Simulation summary

compound  system  functional  remark  result
La,Ta co-doped antipolar orthorhombic Pbca ZrO2 with 6.25% La and 6.25% Ta on the cation sites  zero stress, one Zr28La2Ta2O64 special quasirandom structure (SQS)  r2SCAN+rVV10  not checked against measurements  energy relative to the polar Pca21 phase -14.6 meV per formula unit
a-InZnO (In:Zn = 1:3)  In atom (with a share of the trapped electrons; neighbours O at 2.12, 2.14, 2.27 and 2.38 Å; nearest metal Zn at 2.61 Å; 5.52 Å from the defect) at interstitial H (charge -1; as a hydroxyl; nearest metals In at 2.3 Å, Zn at 2.4 Å, Zn at 2.6 Å, In at 2.7 Å and Zn at 2.7 Å)  r2SCAN ΔSCF  not checked against measurements; a learned potential made the glass; it may ionize in a larger cell; metals trap two of the electrons, and in HSE06 such forms are almost never as stable as charge +1; without the cell's charged background, about 0.2 eV higher per unit of positive charge  core-level In 3d binding-energy shift (relative to its element's mean in the defect-free film) -0.81 eV
gas-phase reaction GaF3 + H2S → GaF2(SH) + HF  -  r2SCAN-D4//PBE0-D3(BJ)  not checked against measurements; the saddle lies below the separated products; the reactants first form a complex; the barrier from the reactants' complex may be much higher  activation enthalpy at 298 K (one step, from separated reactants) -50.3 kJ/mol
gas-phase dissociative ionization e⁻ + RhCp(CO)(PH3) → RhCp(CO) + PH3⁺ + 2 e⁻  -  r2SCAN-D4//ωB97X-D3(BJ)  not checked against measurements; a ground state's spin is unsure  thermochemical threshold energy at 0 K 11.82 eV
ion-pair production in the gas phase (e + BHCl → BH⁺ + Cl⁻ + e)  -  CCSD(T)//ωB97X-D3(BJ)  not checked against measurements  thermochemical threshold energy at 0 K 10.54 eV
amorphous Ta2O5 with 4.7 OH per 100 Å² of surface  reaction HfCl4 → HfCl3* + Cl*, 1.27 nm² periodic slab model  r2SCAN+rVV10  an unconfirmed saddle; one patch of a glass that a learned potential made; the slab has a lower form  Hf-O distance at the transition state (a bond that the reaction forms) 2.19 Å; Cl-Ta distance at the transition state (a bond that the reaction forms) 2.62 Å; Hf-Cl distance at the transition state (a bond that the reaction breaks) 2.95 Å; lower bound on the transition state's imaginary frequency 66 cm-1
an O vacancy in amorphous In-Ga-Zn oxide (In:Ga:Zn = 4:2:3)  168-atom sample no. 2  HSE06  a learned potential made the glass; not checked against measurements  long-range migration barrier from the deepest site (charge +2) 1.30 eV
a free-standing (001) film of 3 cation layers cut from polar orthorhombic (Pca21) Hf0.5Zr0.5O2  polar axis c, Hf and Zr in alternate planes, with 1 × (F⁻ added on the positive face and O replaced by F on the negative face) per 26 Å² cell  r2SCAN+rVV10  not checked against measurements  mean bond length of O bound to 4 cations (at the polarization's positive face) 2.20 Å; mean Bader charge of O bound to 4 cations (at the polarization's positive face) -1.35 e
dissociation of adsorbed SiF3I into adsorbed SiF3 and I on Ni/Si-terminated NiSi(010) (b < a < c setting)  -  rev-vdW-DF2  not checked against measurements  reaction energy (each species adsorbed separately) -1.27 eV
H2O + Ge(GeH3)3(OGeH3) → GeH3(OH) + Ge(OH)(GeH3)3 (in water)  undissociated species, c = 1 mol/L, pure H2O as implicit solvent only  LC-ωPBE-D3(BJ)/SMD//B3LYP-D4  checked against only a few measurements  Gibbs energy of reaction at 25 °C -2.0 kJ/mol
perovskite SrTiO3 with 3 Ba for Sr in 4 formula units  lowest arrangement found, (110) film at +2% biaxial strain, space group Pm, pseudocubic axes a ≤ b, single domain at 0 K and fixed strain  r2SCAN+rVV10 with PBEsol's Born charges and ε∞  this method missed its lab check; for one orientation of the dopants; the cell is polar, so this may be a frozen ferroelectric's response; omits the quantum motion that keeps real SrTiO3 non-polar  permittivity between fields of ±1 MV/cm (normal to the film) 55.0; polarization induced by 1 MV/cm (normal to the film) 4.78 μC/cm²; energy density stored at 1 MV/cm (normal to the film) 2.43 J/cm³
SiO2 on Si0.5Ge0.5(001) strained to Si  Si atom (bonded to 1 H at 1.46 Å, 1 O at 1.64 Å, 1 Si at 2.34 Å and 1 Ge at 2.36 Å; 0.7 Å into the Si0.5Ge0.5 from the interface) in a stack  r2SCAN ΔSCF on HSE06 geometries  atoms' shifts narrowly missed their lab check; one small model of the interface; the alloy is an ordered stand-in; the frozen core made Si's shifts 12% too large in test molecules  core-level Si 2p binding-energy shift (relative to the mean line inside the Si0.5Ge0.5) 0.95 eV
t-ZrO2  point defect Ce(Zr)  HSE06  the carriers may be the host's own; a charge may not be stable; not checked against measurements  highest stable charge 2 e
Ag self-diffusion in bulk fcc Ag  -  PBEsol  the same calculation in r2SCAN missed its lab check  formation energy of the Ag vacancy 0.99 eV; formation energy of the Ag self-interstitial 3.49 eV
gaseous GeF2Br2  name: dibromodifluorogermane  ωB97M-V//ωB97X-D3(BJ)  -  vertical ionization energy 11.57 eV
a-InGaZnO4 (cooling rate 270 K/ps)  O atom (bonded to 1 In and 3 Ga at 1.93 to 2.44 Å), no defects, quench #4  LAK on r2SCAN geometries  such values missed their lab check; a learned potential made the glass  quadrupole coupling C_Q of ¹⁷O -3.24 MHz
gaseous TaCl3(NMe2)2  -  PBE0-D3(BJ)  -  shortest Ta-Cl distance (centre to ligand) 2.317 Å; longest Ta-Cl distance (centre to ligand) 2.379 Å; Ta-N distance (centre to ligand) 1.929 Å; intrinsic atomic orbital charge on the central Ta 1.40 e; Bader charge on the central Ta 2.62 e
clean TiN(100) vs. amorphous Si3N4 (4.3 NH2/nm², 4.3 NH/nm²)  initial uptake of RuO4 after the inhibitor butanethiol (100 Pa; a layer with a one-molecule gap in each cell wherever it stays), gas-phase precursor at a pressure of 10 Pa  transition-state theory on optB88-vdW//r2SCAN+rVV10 (no better than guessing on published processes)  r2SCAN+rVV10 missed its lab check on sticking probabilities; first steps on ideal surfaces, not a film's selectivity; one patch of a glass that a learned potential made; the slab has a lower form; this approach missed its lab check on selectivity; uptake on TiN(100) is rough  log10 of the uptake rate on TiN(100) over that on Si3N4 (150 °C) 7.0; log10 of the uptake rate on TiN(100) over that on Si3N4 (250 °C) 6.0
the reaction SiCl3OC(CH3)(CHC(CH3)(O))* → acac* + SiCl3* on Si-terminated MnP-type RhSi(011) (axes b < a < c)  acac: acetylacetonate  harmonic transition-state theory on optB88-vdW//rev-vdW-DF2  the same calculation in rev-vdW-DF2 missed its lab check on barriers  log10 of the backward rate constant in s⁻¹ (300 °C, per site at unit coverages) -2.5; log10 of the reaction probability per collision from the gas (300 °C) -0.7
amorphous SiO2 with 4.1 OH per nm²  tricarbonyl(cycloheptatriene)molybdenum adsorbed on a full inhibitor layer of (dimethylamino)trimethylsilane (bound by SiMe3(NMe2) + H* → SiC3H9* + C2H7N; 2.8 per nm²), 1.45 nm² cell  optB88-vdW//r2SCAN+rVV10  not checked against measurements; one patch of a glass that a learned potential made; the slab has a lower form  molecular adsorption energy (negative if bound) -0.83 eV
β-Si3N4(0001) surface terminated with 6.0 NH2 and 6.0 NH per nm²  band of the rock of NH2 bonded to Si (mixed with the rock of CH3 bonded to Si; one mode per cell) at the reacting site after the step N-H* + SiMe3Cl → N-SiMe3* + HCl, slab model with a cell area of 1.5 nm²  r2SCAN+rVV10  not checked against measurements; the product may have lower forms  infrared intensity (per cell, field normal to the surface) 0.8 km/mol
single Cs atom on free-standing monolayer 1H-WS2 with a single W vacancy  -  RPBE on r2SCAN+rVV10 geometries  the same calculation in r2SCAN+rVV10 missed its lab check  binding energy (at its deepest site, against the free atom, positive if bound) 2.78 eV; energy relative to the free atom (at the transition state for passing through) 3.80 eV; energy relative to an adatom on the pristine sheet (at its deepest site) -1.89 eV; energy relative to an adatom on the pristine sheet (at the transition state for passing through) 4.69 eV
gas-phase dissociative ionization e⁻ + ZrMeCl2 → ZrMeCl⁺ + Cl + 2 e⁻  -  CCSD(T)//ωB97X-D3(BJ)  not checked against measurements  thermochemical threshold energy at 0 K 12.09 eV
one Sb atom on free-standing monolayer h-BN with a four-atom hole (one N and its three neighbours) whose 6 rim atoms are replaced by O  -  r2SCAN+rVV10  this method missed its lab check  binding energy (at its deepest site, against the free atom, positive if bound) 0.21 eV; energy relative to the free atom (at the transition state for passing through) 2.26 eV; energy relative to bulk Sb (at its deepest site) 2.58 eV; energy relative to bulk Sb (at the transition state for passing through) 5.05 eV; energy relative to an adatom on the pristine sheet (at its deepest site) -0.05 eV; energy relative to an adatom on the pristine sheet (at the transition state for passing through) 2.42 eV